ScNi2Cu2 (I4/mmm, tetragonal) by r2SCAN -> volume 13 Å³/atom
Li9Cr2F15 (Cm, monoclinic) by PBE0 -> volume 10 Å³/atom